Simulation summary

When orthorhombic MoGaMgO₄ (Imma, No. 74) is calculated with r2SCAN+U, the hole mass parallel to the c-axis is 3.5 m_e, the b-axis hole effective mass is 5.1 m_e and the hole effective mass along a is 10 m_e. We ran r²SCAN on Li2Cu3SbO8 (R-3) and found that its effective hole mass parallel to the ab plane is 3.3 m_e and its hole mass parallel to the c-axis is 3.5 m_e. When Mo9O26 (P2/c) is calculated with r2SCAN+U, the hole mass parallel to the c-axis is 0.10 m_e and the mh* (⊥ bc plane) is 7.3 m_e. We ran r2SCAN+rVV10 on BeAl2Po4 (I-4) and found that its effective hole mass parallel to the ab plane is 0.40 m_e and its hole mass parallel to the c-axis is 0.51 m_e. When tetragonal FeAl₂S₄ (iron thioaluminate) (I-4, No. 82) is calculated with r²SCAN, the effective hole mass parallel to the ab plane is 7.6 m_e. We ran r2SCAN+rVV10 on rhombohedral BiTl₂CsBr₆ (R3, No. 146) and found that its effective hole mass parallel to the ab plane is 1.6 m_e and its hole mass parallel to the c-axis is 6.0 m_e. When trigonal Ti₂PuBa₃O₉ (P-3m1, No. 164) is calculated with r²SCAN, the effective hole mass parallel to the ab plane is 20 m_e and the hole mass parallel to the c-axis is 12 m_e. When triclinic C₁₄H₈CuF₄O₅ (P-1, No. 2) is calculated with r2SCAN+rVV10, the hole effective mass at 11° from the normal to the bc plane is 21 m_e. We ran r2SCAN+rVV10 on orthorhombic C₂H₂K₂N₈O₅ (Pnna, No. 52) and found that its b-axis hole effective mass is 24 m_e, its hole effective mass along a is 24 m_e and its hole mass parallel to the c-axis is 31 m_e. When BaZnMnF7 (P21/c) is calculated with r2SCAN+U, the b-axis hole effective mass is 4.2 m_e and the hole effective mass along a is 4.5 m_e. When Pb3O(OH)2I2 (C2/m) is calculated with r²SCAN, the b-axis hole effective mass is 0.84 m_e, the mh* (6° from a) is 3.7 m_e and the m* of holes at 6° from the normal to (001) is 9.1 m_e. When KNaOsO4 (I-4) is calculated with r²SCAN, the effective hole mass parallel to the ab plane is 21 m_e and the hole mass parallel to the c-axis is 13 m_e. We ran r2SCAN+U on Ba5Mo2O10 (Cc) and found that its hole effective mass along a is 12 m_e and its b-axis hole effective mass is 18 m_e. When monoclinic InTeO₃F (P2₁/c, No. 14) is calculated with r2SCAN+rVV10, the hole effective mass mh* at 25° from [001] is 3.0 m_e, the b-axis hole effective mass is 5.7 m_e and the hole effective mass at 25° from the normal to the bc plane is 7.8 m_e. When rhombohedral GaInMg₃O₆ (R3m, No. 160) is calculated with r²SCAN, the effective hole mass parallel to the ab plane is 1.6 m_e. We ran r2SCAN+rVV10 on C7H7FN2S (P21/c) and found that its effective hole mass along the ab-plane normal is 8.7 m_e and its b-axis hole effective mass is 14 m_e. We ran r²SCAN on orthorhombic PtRa₂H₆ (Cmce, No. 64) and found that its hole mass parallel to the c-axis is 0.50 m_e, its b-axis hole effective mass is 0.51 m_e and its hole effective mass along a is 30 m_e. When monoclinic Hg₂BaRb₂Se₄ (C2/m, No. 12) is calculated with r2SCAN+rVV10, the hole mass parallel to the c-axis is 0.61 m_e, the b-axis hole effective mass is 1.1 m_e and the mh* (⊥ bc plane) is 49 m_e. We ran r²SCAN on Li3BN2 (I41/amd) and found that its effective hole mass parallel to the ab plane is 1.6 m_e. When LiVTe3O12 (P2) is calculated with r²SCAN, the b-axis hole effective mass is 1.9 m_e, the hole effective mass along a direction 22° from [10−1] is 2.2 m_e and the hole effective mass along a direction 19° from [101] is 4.2 m_e. When AlAsS4 (I222) is calculated with r2SCAN+rVV10, the b-axis hole effective mass is 1.7 m_e, the hole effective mass along a is 1.8 m_e and the hole mass parallel to the c-axis is 3.1 m_e. We ran r²SCAN on trigonal BiGeSbO₆ (P-31c, No. 163) and found that its effective hole mass parallel to the ab plane is 0.80 m_e and its hole mass parallel to the c-axis is 0.49 m_e. When orthorhombic CuNa₂H₃ (Cmce, No. 64) is calculated with r²SCAN, the hole effective mass along a is 0.46 m_e, the hole mass parallel to the c-axis is 2.6 m_e and the b-axis hole effective mass is 5.2 m_e. When orthorhombic Ir₂NbYSb₂ (Pmn2₁, No. 31) is calculated with r²SCAN, the hole effective mass along a is 0.35 m_e and the hole mass parallel to the c-axis is 0.78 m_e.